r2SCAN run on 4H-SiC [P63mc], interstitial Co, 4H polytype, charge -1, atom: C with 4 Si at 1.87 to 1.89 Å, 4.8 Å from the defect finished: QTAIM atomic charge of C in the ground state = -2.75 e, Δq_Bader(C) relative to the pristine bulk = -0.02 e
RPBE//r2SCAN+rVV10 run on OH-terminated α-cristobalite SiO₂(101), 4.9 single SiOH/nm², reaction O-VO(OiPr)2* → O-VHO(OiPr)* + Me2C=O (β-hydride elimination; following O-H* + VO(OiPr)3 → O-VO(OiPr)2* + iPrOH; the grafted V is bonded to one O of the surface), 1.63 nm² surface cell (remark: not checked against measurements) finished: energy change of reaction, final state = separated products = 1.77 eV, reaction energy including product desorption, at the best site found = 1.66 eV, E_rxn, adsorbed final state, no desorption = 1.88 eV, energy of desorption of the gaseous product = -0.11 eV
HSE06 on r2SCAN geometries run on MgO(100), initially bare, with O swapped for 2 Cl at 0.7 nm⁻², recoil ejection of Cl from the surface, outward normal impulse on an outermost chlorine atom bound to the surface via 2 magnesium neighbors, 1.41 nm² simulation cell at 0 K (remark: not checked against measurements) finished: single-point removal energy of neutral Cl with no geometry optimization = 5.30 eV
HSE06 on r2SCAN+rVV10 geometries run on isolated slab with 2 metal-atom layers built from bulk antipolar Pbca HfO₂ in the (001) orientation, clean slab, indexed to a 10.0 × 5.2 × 5.0 Å bulk cell (remark: not checked against measurements; the film left that phase as it relaxed, and what it became depends on the search) finished: slab energy in excess of the bulk crystal divided by the total area of both surfaces = 1.106 J m-2, energy with respect to the bulk monoclinic (P21/c) phase = 956.0 meV per cation
r2SCAN+rVV10 run on bare Mo(110), band of the bend of CH bonded to two C and Co (mixed with the C-C stretch of CH bonded to two C and Co; the 4th highest in wavenumber of 6 such; 2 modes per cell) at the reacting site after the step CoCp(CO)2 → Co(C5H5)(CO)* + CO*, 1.1 nm² cell (remark: the product may have lower forms) finished: contribution of the assigned motion to the band = 60 %
r2SCAN run on amorphous In₂O₃, O atom (bonded to 4 In; 2.62 Å from the defect) at interstitial H (charge +1; as a hydroxyl; nearest metals In at 2.6 Å, In at 2.6 Å, In at 2.6 Å, In at 2.7 Å and In at 2.8 Å) (remark: such values missed their lab check; a learned potential made the glass) finished: C_Q(¹⁷O) = -2.99 MHz, asymmetry ηQ of the quadrupole coupling tensor = 0.41
HSE06 ΔSCF on r2SCAN geometries run on h-BN [P63/mmc], B on N's site next to N on B's site, at the measured lattice, charge 0, atom: B with 2 N at 1.41 to 1.45 Å and 1 B at 1.67 Å, 1.6 Å from the defect (remark: such values missed their lab check, which had only other elements) finished: B 1s core-level shift relative to the perfect crystal = -1.33 eV
LAK on r2SCAN geometries run on amorphous phase of In-Ga-Zn-O with 2:1:3 cation stoichiometry, O atom (bonded to 1 Ga and 3 Zn; 3.13 Å from the defect) at an O vacancy holding two H (charge +2; as one H on metal and a hydroxyl; the missing O was bonded to 3 In and 1 Zn; nearest metals In at 2.1 Å, In at 2.1 Å, Zn at 2.5 Å, In at 2.6 Å and Zn at 3.2 Å) (remark: such values missed their lab check; a learned potential made the glass; the sign means little, as η is near 1) finished: C_Q(¹⁷O) = -4.09 MHz
RPBE on r2SCAN+rVV10 geometries run on single Sn atom on a suspended 1T-PtSe₂ monolayer containing a single Pt vacancy (remark: not checked against measurements; may not be converged; the atom pulls one of the sheet's from its place; a trap on the path costs more to leave; from below, a trap on the path costs more to leave; assumes that the spin changes freely; leaving the opening costs more) finished: Ea for penetration of the sheet from above, from the landing site = 1.37 eV, through-layer migration barrier for an atom landing on the lower face, relative to its landing site = 1.16 eV
optB88-vdW//rev-vdW-DF2 run on SiBrCl_ad → SiCl_ad + Br_ad on the (010) facet of ScSi terminated by both Sc and Si (axis lengths c < a < b) (remark: the same calculation in rev-vdW-DF2 missed its lab check; the saddle is mainly another motion than the bond's breaking) finished: activation energy from the adsorbed reactant = 0.00 eV
r2SCAN run on near-interface N vacancy in HfO₂/GaN(0001), 3.5 Å into the GaN from interface 2 (N-face (0001̄) GaN against HfO₂), site bonded to 4 Ga (remark: one site in one model; shallow levels aren't counted) finished: stable charge state at the VBM of GaN = 3 e, thermodynamically stable charge state at EF = E_CBM in GaN = 1 e
LDA on r2SCAN+rVV10 geometries run on a shorted capacitor of wurtzite Al0.67Sc0.33N (0001) between Pt(111) electrodes, 8 cation planes thick, ordered alloy with zigzag chains of the rarer cation, fcc Pt strained to fit the film, single domain, with In in place of all the outermost cations at its top interface, polarized away from the top interface (remark: the same calculation in HSE06 missed its lab check; an interface reacted) finished: n-type SBH (polarization away from the interface) = 2.06 eV, electron SBH at the interface on the head side of the polarization vector = 1.66 eV, p-type Schottky barrier with polarisation pointing away from the interface = 0.58 eV, Φp (P pointing toward the interface) = 0.98 eV
rev-vdW-DF2//r2SCAN+rVV10 run on otherwise clean GaN(10-10), reaction CH3* + H* → CH4(g) (recombinative desorption) at two top atoms that face each other across a trough (Ga-CH3 and N-H), 1.32 nm² cell (remark: not checked against measurements) finished: energy change of reaction, final state = separated products = 0.97 eV, E_rxn, adsorbed final state, no desorption = 0.78 eV, energy of desorption of the gaseous product = 0.19 eV
r2SCAN on HSE06 geometries run on α-quartz GeO2 [P3121], N on O's site next to Y on Ge's site, charge 0, spin 1, about C1 symmetry, nucleus: N with 1 Ge at 1.87 Å and 1 Y at 2.56 Å, part of the defect and with the most spin (remark: in a test radical the isotropic part was over 25% off the all-electron value) finished: isotropic hyperfine parameter A_iso of ¹⁴N = 43.6 MHz, ¹⁴N anisotropic hyperfine constant b (A∥ = a + 2b) = -22.0 MHz
ωB97M-V//r2SCAN+rVV10 run on HfF4(100) with one added HfF4 unit, reaction Hf* + 4 F* + Si(CH3)3(OCH3)(g) → HfF3(OCH3)(g) + SiF(CH3)3(g) at the added Hf atom (originally bonded to 6 F), 1.52 nm² cell (remark: r2SCAN+rVV10 missed its lab check on which materials etch) finished: ΔE_rxn per atom removed (overall reaction) = 1.98 eV
LAK on r2SCAN geometries run on amorphous phase of In-Ga-Zn-O with 2:1:2 cation stoichiometry, Zn atom (bonded to 4 O at 1.92 to 2.07 Å), melt-quench model no. 6, without defects (remark: such values missed their lab check; a learned potential made the glass) finished: ⁶⁷Zn quadrupolar coupling constant C_Q = -16.8 MHz
r2SCAN run on Ga-Zn-O in the amorphous phase (Ga:Zn at. ratio 5:1), O atom (bonded to 3 Ga; 3.79 Å from the defect) at an O vacancy (charge +2; the missing O was bonded to 3 Ga; nearest metals Ga at 2.0 Å, Ga at 2.1 Å, Ga at 2.7 Å, Ga at 2.9 Å and Ga at 3.3 Å) (remark: such values missed their lab check; a learned potential made the glass; includes a lasting rearrangement of the glass) finished: C_Q(¹⁷O) = -4.82 MHz, asymmetry ηQ of the quadrupole coupling tensor = 0.74
rev-vdW-DF2 run on the reaction IrCp(CO)2* → Ir(cyclo[CCHCHCHCH])(CO)2* + H* on Ir(111) precovered with 5.6 NH per nm², 1.61 nm² cell (remark: the layer has a lower arrangement that the search missed; counts from the reactant's rearranged layer; the top may be too high, as its layer is in a higher form than the reactant's; the search may have missed a lower arrangement of the layer) finished: r(C···H) of the scissile bond in the transition structure = 1.47 Å, ν_imag of the transition state (magnitude, slab frozen) = 670 cm⁻¹, transition-state net Bader charge of the adsorbate = -0.50 e, zero-point energy correction to the forward activation energy = -0.17 eV
HSE06+rVV10 on r2SCAN+rVV10 geometries run on Sn/1H-MoTe₂ monolayer with one upper-face Te monovacancy (one Sn atom, no substrate) (remark: the same calculation in r2SCAN+rVV10 missed its lab check) finished: binding energy at the most stable site, relative to the free atom (positive = bound) = 4.32 eV, transition-state energy relative to the isolated atom, for passage through the sheet = 0.02 eV, most favourable site energy, adatom on the perfect sheet taken as zero = -3.09 eV, ΔETS for passing through the sheet (ref. adatom on pristine sheet) = 1.25 eV
r2SCAN with HSE06 band edges run on MgZn3Se4 [P-43m], Cu on Mg's site, an ordered alloy, with the pure elements as reservoirs (remark: not checked against measurements) finished: energy of defect formation with the Fermi level at the gap centre = 2.78 eV, defect charge state q (EF at midgap) = -1 e
ωB97X-D3(BJ) run on gaseous WO2(GeH2Cl)Cl finished: molecular dipole moment = 1.76 D
r2SCAN run on the Σ25 (710)[001] symmetric tilt grain boundary in β-Sn (remark: not checked against measurements; r2SCAN puts another bulk phase lower; may depend on the cell's size; the boundary is a wide layer) finished: separation work = 0.66 J m-2
RPBE//r2SCAN+rVV10 run on fluorinated monoclinic ZrO2(-111), with 18.0 F per nm², ligand transfer F* + B(CH3)3 → CH3* + BF(CH3)2, which hands CH3 to a top Zr atom (originally bonded to 5 F and 3 O), 1.33 nm² cell (remark: not checked against measurements; the starting site has a lower form; the surface is metastable, as it has a lower form) finished: E_ads before reaction (negative = bound) = 0.28 eV, ΔE (separated reactants → separated products) = 0.86 eV, energy of the adsorbed products relative to the separated reactants, before desorption = 1.61 eV, ΔE_des of the gaseous product = -0.75 eV
r2SCAN+rVV10 on rev-vdW-DF2 geometries run on (111) face of bare gold, ordered monolayer of the amine C12H27N (R-NH2 → RNH2*, R = dodecyl), 2-molecule cell, 3.92 molecules/nm² (remark: this kind of calculation missed its lab check; such changes were mostly too negative; without the herringbone reconstruction) finished: work function change upon coating = -2.51 eV